DFT results

crystal; symmetry; system; theory; remark; result
cubic ReO3; -; biaxially strained by -3% in the (111) plane; AM05; -; "Fermi velocity averaged over the Fermi surface 9.031 10⁵ m/s; strain energy Es 23.76 meV per atom; mean in-plane normal stress in the tension-positive convention -9.647 GPa"
HgGa2; Fm-3m; -; DFT-r2SCAN; doubtful; Fermi velocity averaged over the Fermi surface 11.70 10⁵ m/s
Cu3Au-type PdCu3; -; -; PBE+SOC; doubtful; Fermi velocity averaged over the Fermi surface 6.282 10⁵ m/s
B2 TiOs; -; -; DFT-PBEsol; doubtful; Fermi velocity averaged over the Fermi surface 6.886 10⁵ m/s
hexagonal HfTiN2; P-6m2, #187; in the HfZrN2 lattice; DFT-PBE; doubtful; Fermi velocity averaged over the Fermi surface 3.628 10⁵ m/s
D022 VAl3; -; biaxially strained by +2% in the (001) plane; RPBE; -; Fermi velocity averaged over the Fermi surface 2.106 10⁵ m/s
TiTaCu2; P-6m2; -; DFT-PBEsol; doubtful; Fermi velocity averaged over the Fermi surface 2.611 10⁵ m/s
tetragonal CoCu2Al; P4/mmm, #123; -; DFT-PBEsol; -; "Fermi velocity averaged over the Fermi surface 3.573 10⁵ m/s; G_VRH 78.98 GPa; Young's modulus E in the Hill approximation 206.2 GPa; Poisson's ratio (Hill) 0.305"